| crystal | space group | theory | remark | energy given off on taking up solid Mg [eV per Mg atom] |
|---|---|---|---|---|
| UCuAs₂ | P4/nmm, No. 129 | DFT (r2SCAN) | the crystal is unstable | 1.12 |